DFT results

Ti₃Co₂Ni₄Sn₃ [P-3m1] / r²SCAN / formation energy from the elements: -0.39 eV atom⁻¹
ordered Sr₀.₅Ca₀.₅F₂ [R-3m] / vdW-DF3-opt2 / formation energy from the elements: -4.11 eV atom⁻¹
Ca₂SnS₄ [Pnma] / r²SCAN / formation energy from the elements: -1.62 eV atom⁻¹
lutetium oxide bromide [P4/nmm] / GGA-PBE / formation energy from the elements: -2.82 eV atom⁻¹
VCrB [Cmcm] / r²SCAN / formation energy from the elements: -0.53 eV atom⁻¹
Na₂FeHfS₄ [I-4] / r²SCAN / formation energy from the elements: -1.25 eV atom⁻¹
CaRh6As4 [R-3m] / r²SCAN / formation energy from the elements: -0.49 eV atom⁻¹
BaBe2O3 [P63/mmc] / r2SCAN+rVV10 / formation energy from the elements: -2.88 eV atom⁻¹
Na₅AuAs₂ [P6₃/mmc] / r2SCAN+rVV10 / formation energy from the elements: -0.54 eV atom⁻¹
Hf₂Ga₂Sn [Fdd2] / r²SCAN / formation energy from the elements: -0.38 eV atom⁻¹
UIrCP [P4/nmm] / r²SCAN / formation energy from the elements: -0.54 eV atom⁻¹
K₂HgIn₂O₅ [P-1] / r²SCAN / formation energy from the elements: -1.53 eV atom⁻¹
cobaltosic oxide [P6₃mc] / r²SCAN / formation energy from the elements: -1.25 eV atom⁻¹ [measured: Co3O4 (Fd-3m): formation enthalpy -891 kJ/mol, or -1.32 eV/atom (298 K)]
Mn₂Fe₃VO₈ [C2/m] / r2SCAN+U / formation energy from the elements: -1.95 eV atom⁻¹
BaTiFeH6 [P-6m2] / r²SCAN / formation energy from the elements: -0.36 eV atom⁻¹
Cs2Cu2SnSe4 [Cm] / HSE / formation energy from the elements: -0.71 eV atom⁻¹
K₂NiAs₂ [Cmcm] / GGA-PBE / formation energy from the elements: -0.30 eV atom⁻¹
NaTaS3 [Cmcm] / r²SCAN / formation energy from the elements: -1.15 eV atom⁻¹
Cd₂SiS₄ [I-4] / r²SCAN / formation energy from the elements: -0.78 eV atom⁻¹
RbScS2 [R-3m] / r2SCAN+rVV10 / formation energy from the elements: -2.02 eV atom⁻¹
MnPoO₃ [Pnma] / r²SCAN / formation energy from the elements: -1.42 eV atom⁻¹
Cs₂SnI₄Br₂ [Imm2] / r2SCAN+rVV10 / formation energy from the elements: -1.20 eV atom⁻¹
CoGeTe [P21/c] / GGA-PBE / formation energy from the elements: -0.22 eV atom⁻¹
K₆Pr₄Te₅ [P-3m1] / r²SCAN / formation energy from the elements: -1.13 eV atom⁻¹